{"formula": "KLuMg6S8", "sg": "R-3m", "xc": "DFT-HSE06", "magnetic moment [Bohr magnetons per atom]": 0.00}